Simulation summary

bare Al(111), ordered monolayer of the carboxylic acid C12H24O3 (R-COOH → RCOO* + ½ H2, R = 11-hydroxyundecyl), 4.15 molecules per nm², 2 per cell / rev-vdW-DF2 (remark: not checked against measurements) / bare-surface work function Φ0 4.23 eV
bare Ir(111), ordered monolayer of the carboxylic acid C5H10O2 (R-COOH → RCOO* + ½ H2, R = butyl), 3.93 molecules per nm², 1 per cell / r²SCAN+rVV10 on rev-vdW-DF2 geometries (remark: not checked against measurements) / bare-surface work function Φ0 5.64 eV
bare RuAl(110), ordered monolayer of the phosphonic acid C8H19O3P (R-PO(OH)2 → RPO3H* + ½ H2, R = octyl), 3.99 molecules per nm², 1 per cell / optB88-vdW on rev-vdW-DF2 geometries (remark: not checked against measurements; r2SCAN+rVV10's magnetism here may be an artefact; noisy by about 0.05 eV) / bare-surface work function Φ0 4.91 eV
bare Au(111), ordered monolayer of the carboxylic acid C11H5F17O2 (R-COOH → RCOO* + ½ H2, R = 1H,1H,2H,2H-perfluorodecyl), 2.75 molecules per nm², 1 per cell / optB88-vdW on rev-vdW-DF2 geometries (remark: not checked against measurements; noisy by about 0.05 eV; without the herringbone reconstruction) / bare-surface work function Φ0 5.49 eV
(110) face of bare tantalum, ordered monolayer of the thiol C11H24OS (R-SH → RS* + ½ H2, R = 11-hydroxyundecyl), 2-molecule cell, 3.72 molecules/nm² / optB88-vdW on rev-vdW-DF2 geometries (remark: not checked against measurements; noisy by about 0.05 eV) / bare-surface work function Φ0 4.99 eV
bare Ag(111), ordered monolayer of the phosphonic acid C11H23O3P (R-PO(OH)2 → RPO3H* + ½ H2, R = undec-10-enyl), 3.97 molecules per nm², 2 per cell / optB88-vdW on rev-vdW-DF2 geometries (remark: not checked against measurements; noisy by about 0.05 eV) / bare-surface work function Φ0 4.81 eV
bare WC(0001), ending in W, ordered monolayer of the carboxylic acid C5H10O2 (R-COOH → RCOO* + ½ H2, R = butyl), 4.55 molecules per nm², 1 per cell / rev-vdW-DF2 (remark: not checked against measurements) / bare-surface work function Φ0 5.12 eV
bare Nb(110), ordered monolayer of the carboxylic acid C5H10O2 (R-COOH → RCOO* + ½ H2, R = butyl), 3.72 molecules per nm², 2 per cell / BEEF-vdW on rev-vdW-DF2 geometries (remark: not checked against measurements) / bare-surface work function Φ0 4.67 eV